r²SCAN predicts that YPtSn3 (I4mm) has a Sn 5p PDOS per atom integrated over occupied states of 2.7 and a barycentre of the filled part of the Sn 5p band referenced to the Fermi energy of -3.74 eV.
r²SCAN predicts that CuP3O9 (Cc) has a Cu 3d PDOS per atom integrated over occupied states of 8.8, a band center ε_3d − E_VBM of occupied Cu states of -3.47 eV, a P 3p PDOS per atom integrated over occupied states of 1.1, a band center ε_3p − E_VBM of occupied P states of -6.00 eV, an O 2p PDOS per atom integrated over occupied states of 5.0 and a band center ε_2p − E_VBM of occupied O states of -3.11 eV.